Simulation summary

RuCo2NiSi8 (space group Cm), at 12 gigapascals by DFT (PBEsol) → DOS near E_F (about ±0.4 eV) 0.322 states/eV per atom
Pt7NiGe4Si4 (space group Pm) by AM05 → DOS near E_F (about ±0.4 eV) 0.287 states/eV per atom
ordered W0.5Mo0.5Zn6 (space group R-3m) by PW91 (remark: doubtful) → DOS near E_F (about ±0.4 eV) 0.375 states/eV per atom, spin polarization near the Fermi level -15.47 %
Hf2Zr2TiSe10 (space group R-3m) by r2SCAN+rVV10 → DOS near E_F (about ±0.4 eV) 0.339 states/eV per atom
TiTa2Co9 (space group P4/mmm) by DFT-LDA → DOS near E_F (about ±0.4 eV) 1.149 states/eV per atom
IrO2 (space group Pa-3) by DFT (PBEsol) (remark: doubtful) → DOS near E_F (about ±0.4 eV) 0.608 states/eV per atom
TaNb3Se8 (space group P3m1) by DFT (PBE) (remark: doubtful) → DOS near E_F (about ±0.4 eV) 0.690 states/eV per atom
Bi3TiAl2O9 (space group P4/mmm), at 12 gigapascals by DFT (PBEsol) → DOS near E_F (about ±0.4 eV) 0.180 states/eV per atom